CoPtPdCu intermetallic (space group P4mm, tetragonal) by SOGGA11 => average DOS within approximately ±0.4 eV of the Fermi level 0.969 states/eV per atom, degree of spin polarisation around E$_{F}$ -48.85 %, maximum site-projected spin moment 1.961 Bohr magnetons
Y$_{3}$PBi$_{2}$ (space group P$\bar{3}$m1, trigonal), neutral phosphorus-on-bismuth antisite (PBi), 24-atom supercell by vdW-DF-cx => average DOS within approximately ±0.4 eV of the Fermi level 0.228 states/eV per atom